compound & case & method & remark & result \\
\hline
reaction Ru(C6H6)(chd)* → Ru(chd)* + C6H6* on Al-terminated RuAl(100) precovered with 4.3 C2H5 per nm² & 1.61 nm² cell, chd: 1,3-cyclohexadiene & harmonic transition-state theory on optB88-vdW//rev-vdW-DF2 & the same calculation in rev-vdW-DF2 missed its lab check on clean surfaces' barriers; the barrier may be too high, as the path starts above the reactants' lowest state; the saddle has no imaginary mode on a rigid slab; may be too fast, as any rise to the separated fragments isn't counted & log10 of the forward rate constant in s⁻¹ (200 °C) -7.3; log10 of the forward rate constant in s⁻¹ (300 °C) -4.0; log10 of the forward rate constant in s⁻¹ (400 °C) -1.7; log10 of the reaction probability per collision from the gas (300 °C, if the layer doesn't block it) -15.5 \\
reaction Rh(acac)(cod)* → Rh(cod)* + acac* on Rh(111) precovered with 11.4 Al per nm² & 1.57 nm² cell, acac: acetylacetonate, cod: 1,5-cyclooctadiene & harmonic transition-state theory on optB88-vdW//rev-vdW-DF2 & the same calculation in rev-vdW-DF2 missed its lab check on clean surfaces' barriers; a bond is so stretched that an adsorbate may be little more than its pieces; the layer has a lower arrangement that the search missed; the search may have missed a lower arrangement of the layer; may be too fast, as any rise to the separated fragments isn't counted & log10 of the forward rate constant in s⁻¹ (200 °C) 12.2; log10 of the forward rate constant in s⁻¹ (300 °C) 12.3; log10 of the forward rate constant in s⁻¹ (400 °C) 12.4 \\
dissociation of adsorbed MoOI₂ into adsorbed MoOI and I on Mo/Si-terminated tetragonal MoSi₂(110) & - & harmonic transition-state theory on r2SCAN+rVV10//rev-vdW-DF2 & the same calculation in rev-vdW-DF2 missed its lab check on barriers; the saddle has no imaginary mode on a rigid slab & log10 of the forward rate constant in s⁻¹ (200 °C) 7.1; log10 of the forward rate constant in s⁻¹ (300 °C) 8.1; log10 of the forward rate constant in s⁻¹ (400 °C) 8.7; log10 of the backward rate constant in s⁻¹ (300 °C, per site at unit coverages) 10.7 \\
surface Al(CH₃)₂Cl splitting into Al(CH₃)Cl and CH₃, all adsorbed, on Al/Ni-terminated NiAl(110) precovered with 7.5 CH₃ per nm² & A = 0.94 nm² & harmonic transition-state theory on r2SCAN+rVV10//rev-vdW-DF2 & the same calculation in rev-vdW-DF2 missed its lab check on clean surfaces' barriers; an adsorbed state may be short-lived; the layer has a lower arrangement that the search missed; the barrier may be far too high, as the path may not begin at the reactant's lowest pose; the saddle has no imaginary mode on a rigid slab; the layer rearranges into a higher form than its reference, and a lower one may exist; may be too fast, as any rise to the separated fragments isn't counted & log10 of the forward rate constant in s⁻¹ (200 °C) -1.4; log10 of the forward rate constant in s⁻¹ (300 °C) 0.5; log10 of the forward rate constant in s⁻¹ (400 °C) 1.8 \\
the reaction HfH(NH)* → Hf(NH)* + H* on Hf/N-terminated HfN(100) & - & harmonic transition-state theory on rev-vdW-DF2 & this method missed its lab check on barriers & log10 of the forward rate constant in s⁻¹ (200 °C) 2.8; log10 of the forward rate constant in s⁻¹ (300 °C) 4.7; log10 of the forward rate constant in s⁻¹ (400 °C) 6.0; log10 of the backward rate constant in s⁻¹ (300 °C, per site at unit coverages) 10.7 \\
dissociation of adsorbed (CH₃)₃CNH₂ to adsorbed CH₃C(CH₂)(CH₃)NH₂ and H on Ir(111) with 3.1 preadsorbed acetylacetonate ligands per nm² & 1.61 nm² cell, acac: acetylacetonate & harmonic transition-state theory on r2SCAN+rVV10//rev-vdW-DF2 & the same calculation in rev-vdW-DF2 missed its lab check on clean surfaces' barriers; the layer rearranges into a higher form than its reference, and a lower one may exist; the layer has a lower arrangement that the search missed; the search may have missed a lower arrangement of the layer; may be too fast, as any rise to the separated fragments isn't counted & log10 of the forward rate constant in s⁻¹ (200 °C) 8.1; log10 of the forward rate constant in s⁻¹ (300 °C) 8.9; log10 of the forward rate constant in s⁻¹ (400 °C) 9.5 \\
reaction Al(CH3)2Cl* → Al(CH3)2* + Cl* on Al-terminated θ-CuAl2(001) precovered with 2.2 dmap per nm² & 1.83 nm² cell, dmap: 1-dimethylamino-2-propoxide & harmonic transition-state theory on rev-vdW-DF2 & this method missed its lab check on clean surfaces' barriers; the surface itself rearranges; getting through the layer probably has a higher barrier; may be too fast, as any rise to the separated fragments isn't counted & log10 of the forward rate constant in s⁻¹ (200 °C) 7.5; log10 of the forward rate constant in s⁻¹ (300 °C) 8.3; log10 of the forward rate constant in s⁻¹ (400 °C) 8.8; log10 of the reaction probability per collision from the gas (300 °C, if the layer doesn't block it) 0.0 \\
elementary step *BOC(CH₃)(CHC(CH₃)(O)) → *acac + *B over Mo(111) & acac: acetylacetonate & harmonic transition-state theory on RPBE//rev-vdW-DF2 & - & log10 of the forward rate constant in s⁻¹ (200 °C) 4.8; log10 of the forward rate constant in s⁻¹ (300 °C) 6.2; log10 of the forward rate constant in s⁻¹ (400 °C) 7.2; log10 of the backward rate constant in s⁻¹ (300 °C, per site at unit coverages) 4.3 \\